compound & space group & system & theory & ⟨d$_{NN}$⟩ [angstrom] & thickness t measured between outermost atomic centres [angstrom] & average spacing between adjacent layers [angstrom] \\
\hline
TiSn2Se6 & C2/m & sheet, 2 layers & PBE+D3(BJ) & 2.632 & 9.363 & 5.985 \\
Bi1 Br4 Li1 & C2/m & 2D sheet, thickness of 2 layers & PBE+D3(BJ) & 2.784 & 9.779 & 6.371 \\